Simulation summary

When trigonal C2 Na2 Pt1(11-20) surface in P-3m1 (9.1 Å film) is calculated with LDA (remark: doubtful: the gap is so narrow that the bands may be crossed or inverted), the theoretical minimum direct band gap is 0.119 eV.
We ran r2SCAN+rVV10 on the Co(Ni) defect in tetragonal B2 C1 Ni2 Th1 in I4/mmm (1 in 10) and found that its DOS near E_F (about ±0.4 eV) is 0.490 states/eV per atom.
When the (100) surface of PtIrGeSi in Pmn21 (7.2 Å film) is calculated with PBE, the workfunction is 4.87 eV.
We ran HSE06 on the Mo(Ta) defect in orthorhombic O5 Ta1 V1 in Pnma (1 in 4) and found that its theoretical largest gap near E_F is 2.244 eV and its theoretical gap between the highest occupied and lowest unoccupied levels is 0.000 eV.
We ran PBE on the C(N) defect (next to 4 Nb and 2 Ta) in orthorhombic ordered Ta0.5Nb0.5N in Pmm2 (12.5% C) (remark: doubtful) and found that its DOS near E_F (about ±0.4 eV) is 0.238 states/eV per atom.
We ran AM05 on orthorhombic B2 Fe1 Ti1(1 0 0) surface in Pmn21 (9.1 Å film) (remark: not the ground state; doubtful: it includes the strain energy of another functional's geometry) and found that its surface energy γ is 3.41 J m⁻².
We ran PBE on orthorhombic Co1 Ge3 Pd2 Ti3 in Amm2 and found that its bulk modulus B_0 is 155 GPa.
We ran r2SCAN on tetragonal Ca1 Ge2 Pd2(1 0 0) surface in I4/mmm (8.7 Å film) and found that its DOS near E_F (about ±0.2 eV) is 0.545 states/eV per atom.